Formula & Space group & System & Functional & Remark & Result \\
\hline
SiN(CH₃)₂* + H* → HN(CH₃)₂* + Si* step on the Si-terminated (111) facet of CoSi₂ & - & - & harmonic transition-state theory on optB88-vdW//rev-vdW-DF2 & the same calculation in rev-vdW-DF2 missed its lab check on barriers & log10 of the forward reaction rate per site in s⁻¹ at unit coverages and 200 °C 2.8; log10 of the forward reaction rate per site in s⁻¹ at unit coverages and 300 °C 4.7; log10 of the forward reaction rate per site in s⁻¹ at unit coverages and 400 °C 6.0; 300 °C reverse rate constant per site at unit coverages, log10(k/s⁻¹) 6.6 \\
ZrF₂ + F⁻ channel of DEA to gaseous ZrF₃ & - & - & ωB97M-V//ωB97X-D3(BJ) & not checked against measurements; a ground state's spin is unsure & reaction threshold energy from thermochemistry at 0 K 3.60 eV \\
an isolated pair of neutral He and Mn atoms & - & lowest electronic state found, relative to the separate atoms & scalar-relativistic CCSD(T) & not checked against measurements & interaction energy ΔE_int at 2 Å 0.775 eV; interaction energy ΔE_int at 2.2 Å 0.516 eV; interaction energy ΔE_int at 2.4 Å 0.337 eV; interaction energy ΔE_int at 2.6 Å 0.215 eV; interaction energy ΔE_int at 2.8 Å 0.134 eV; interaction energy ΔE_int at 3 Å 0.081 eV \\
monoclinic HfO₂ & - & oxygen vacancy (VO), charge -1, spin 1/2, on the O site with 4 Hf at a mean 2.20 Å, about C1 symmetry, nucleus: Hf with 6 O at 2.08 to 2.26 Å, with the most spin & r²SCAN on HSE06 geometries & - & spin density integrated over the atom's Voronoi cell 0.237 electrons \\
gas-phase dissociative electron attachment e⁻ + ZnMe(nPr) → Zn(nPr) + CH3⁻ & - & - & r²SCAN-D4//ωB97X-D3(BJ) & not checked against measurements & reaction threshold energy from thermochemistry at 0 K 2.99 eV \\
polar o-phase of Hf₀.₅Zr₀.₅O₂ (Pca2_1) with Si substituting 6.25% of the cations and 3.12% of the O sites left vacant without charge compensation & - & zero stress, one Hf₁₅Zr₁₅Si₂O₆₂ special quasirandom structure (SQS) & r²SCAN+rVV10 & not checked against measurements; the polar phase is strongly distorted; uncertain, as one strain is very soft & Hill average of the bulk modulus, KH 194 GPa; Hill-averaged shear modulus 81 GPa \\
Si(OH)₂F-OSi(OH)₃ + NH₄⁺/F⁻ (aqueous Si–O cleavage, SiO₂ cluster model) & - & 3 more waters included explicitly, 1 mol dm⁻³ etchant with its components already associated, proceeds associatively & LC-ωPBE-D3(BJ)/SMD//B3LYP-D4 & this method missed its lab check; the change with temperature is unreliable & base-10 logarithm of the per-bond Eyring rate in s⁻¹ at 80 °C and a pre-associated etchant concentration of 1 mol L⁻¹ 2.5 \\
diamond cubic Si & Fd-3m & As on Si's site next to Zn on Si's site, charge +1, spin 1, about C3v symmetry, nucleus: Zn with 3 Si at 2.43 to 2.44 Å and 1 As at 2.44 Å, part of the defect and with the most spin & r²SCAN on HSE06 geometries & the ground state is unsure; probably depends on the cell's size & zinc-67 nuclear quadrupole coupling constant (NQCC) -0.23 MHz; spin density integrated over the atom's Voronoi cell 0.184 electrons \\
(benzene)(1,3-cyclohexadiene)ruthenium adsorbed on dried amorphous SiO2, with strained, exposed Si and 1.4 free OH per nm² & - & coverage 0.69 per nm², intact & RPBE-D3//r²SCAN+rVV10 & the same calculation in r2SCAN+rVV10 missed its lab check; one small patch, and a learned potential made the glass; the surface is metastable, as it has a lower form & binding energy to the surface (negative if bound) -0.99 eV \\
Al(CH₃CH(CH₂)CH₃)(acac)* → Al(acac)* + CH₃CH(CH₂)CH₃* on the Al/Rh-terminated RhAl(110) surface & - & acac: acetylacetonate & optB88-vdW//rev-vdW-DF2 & the same calculation in rev-vdW-DF2 missed its lab check & intrinsic activation energy of the surface step, from the adsorbed reactant 0.98 eV \\
H_i in amorphous InGaZnO₄ generated with a cooling rate of 270 K/ps & - & realization no. 8 of the 168-atom cell, electron chemical potential at the CBM, atomic reference ½H₂ & DFT-r2SCAN & a learned potential made the glass; not checked against measurements; includes a lasting rearrangement of the glass & formation energy of a hydroxyl with two nearby trapped electrons at the most stable site in charge state -1 -0.13 eV \\
clean (0001) facet of α-phase Al₂O₃ & - & ordered monolayer of the thiol C6H5F9S (R-SH → RS* + H*, R = 1H,1H,2H,2H-perfluorohexyl, H* on a surface anion), coverage 3.41 molecules nm⁻², 2 per surface cell & rev-vdW-DF2 & this kind of calculation missed its lab check & molecular layer thickness, taken as the vertical distance from the uncoated surface's top atom to the layer's top atom, H not counted 8.4 Å \\
CuAl2 & I4/mcm & free-standing 2.83 nm thick (110) film, 27 atomic layers, both faces Al-terminated and cut 0.77 Å above the next Cu layer, 300 K, current along [001] & RPBE on rescaled r²SCAN geometries & not checked against measurements & conductance per unit width in the ballistic limit (Fermi energy shifted by -0.2 eV) 34.4 G₀/nm; conductance per unit width in the ballistic limit (Fermi energy shifted by -0.1 eV) 36.3 G₀/nm; conductance per unit width in the ballistic limit (Fermi energy shifted by +0.1 eV) 36.2 G₀/nm; conductance per unit width in the ballistic limit (Fermi energy shifted by +0.2 eV) 35.0 G₀/nm \\
parkerite-type Bi₂Ni₃Se₂ & - & r²SCAN geometry, cell setting with c < b < a & r²SCAN + Boltzmann transport with a constant mean free path & this method missed its lab check; the bands' parts of the mean Hall coefficient nearly cancel, so unequal scattering could change even its sign & Hall carrier density at 295 K from the absolute value of the average Hall coefficient 3.97 ×10²² cm⁻³; carrier Hall mobility normalised to a mean free path of 1 nm at 295 K 0.697 cm²/Vs \\
the gas-phase ion-pair formation e⁻ + GeMe4 → GeMe3⁺ + CH3⁻ + e⁻ & - & - & B2GP-PLYP-D3(BJ)//ωB97X-D3(BJ) & not checked against measurements & reaction threshold energy from thermochemistry at 0 K 9.70 eV \\
hydroxylated bixbyite Y₂O₃(111) (3.1 bridging OH per nm²) with adsorbed O₂ & - & molecular adsorption, coverage 0.52 nm⁻² & rev-vdW-DF2//r²SCAN+rVV10 & not checked against measurements; the gap nearly closes, so it's sensitive to the cell and method & binding energy to the surface (negative if bound) -0.26 eV \\